DFT results

Crystal & System & Method & Energy relative to the unstrained cell [meV/atom] & Mean in-plane stress, positive in tension [GPa] \\
\hline
α-trisilicon tetranitride & (0001) in-plane biaxial strain of -2.4% & SevenNet-0 (machine-learned potential) & 17.75 & -11.21 \\